Computed values

AgHg2GaTe4 (I-42m) | DFT-PBEsol | formation energy -0.18 eV/atom
LaNRhSi (P4/nmm, no. 129) | hybrid DFT (HSE06) | formation energy -1.42 eV/atom
Al3Ga3P4As2 (P3m1) | PET-OMAD-S (machine-learned potential) | formation energy -0.44 eV/atom
intermetallic Rh₂NiIn₄ (I4/mmm, no. 139) | DFT-PBEsol | formation energy -0.28 eV/atom
molybdenum niobium nitride (Mo₃NbN₄) (I4/mmm, no. 139) | DFT-PBEsol | formation energy -0.46 eV/atom
ordered Ga₀.₅Al₀.₅P (Pmc2₁, no. 26) | DFT (r2SCAN) | formation energy -0.63 eV/atom
intermetallic NbPtNi₄ (F4̄3m, no. 216) | DFT-PBEsol | formation energy -0.39 eV/atom
ordered Cd₀.₇₅Hg₀.₂₅S₀.₅Se₀.₅ (Pmm2, no. 25) | mBEEF | formation energy -0.58 eV/atom